DFT results

* Li3ScBi2 (P-3m1): DFT (PBEsol) (remark: without LO-TO splitting) highest-frequency Γ mode without LO–TO splitting 390 cm^-1
* ordered Sr0.5Ca0.5O (I4_1/amd), uniaxial strain ∥ [110]: -3%: DFT (r2SCAN) atomic volume 15.3 Å3/atom
* SrSb2SnO6 (R3), at 4 GPa: DFT (r2SCAN) atomic volume 14.9 Å3/atom
* YFI2 (P6_3/mmc): r²SCAN+D3(BJ) (remark: without LO-TO splitting) highest-frequency Γ mode without LO–TO splitting 300 cm^-1
* CuGaAl (F-43m): MACE-MPA-0 (machine-learned potential) lowest ω_opt(Γ) (< 0 if imaginary) 169.1 cm^-1
* TiZn (Pmma), lattice parameters set to TiAl values: DFT (PBEsol) λ 0.400, mean free path of electrons at 300 K 3.188 nm
* BaSc2Mg (Fm-3m): AM05+SOC density of electronic states g(E) within roughly 0.2 eV on either side of the Fermi level 2.150 states/eV per atom, mean Fermi velocity ⟨vF⟩ 1.442 10⁵ m/s
* TiMo3 (Fm-3m): revTPSS density of electronic states g(E) within roughly 0.2 eV on either side of the Fermi level 0.803 states/eV per atom, mean Fermi velocity ⟨vF⟩ 5.564 10⁵ m/s
* Ba2Ag8ZnHg (P-6m2): DFT (PBEsol) c33 117.4 GPa, c44 22.64 GPa, isotropic Poisson ratio (VRH) 0.346, polycrystalline longitudinal sound velocity 3.361 km/s, polycrystalline transverse sound velocity 1.630 km/s, Debye temperature from elastic constants 194.9 K
* Rb2CaMgAs2 (P-4m2), lattice parameters set to K2CaMgAs2 values: DFT (PBEsol) calculated band gap Eg 1.33 eV
* MgCdAl4O8 (F-43m): hybrid DFT (HSE06) calculated band gap Eg 5.39 eV
* ScZr4Tl (Cmmm): N12 atomic volume 22.5 Å3/atom
* elemental bismuth-IV: DFT (LDA) density of electronic states g(E) within roughly 0.4 eV on either side of the Fermi level 0.544 states/eV per atom
* Ba3Ca4O7 (Immm): rigid-ion Morse (force field) compression modulus 76 GPa
* MgLa2ZrO6 (R3): mBEEF me* 3.70 mₑ
* CsLiCdTeSe (C222_1): PET-OMat-S (machine-learned potential) atomic volume 32.7 Å3/atom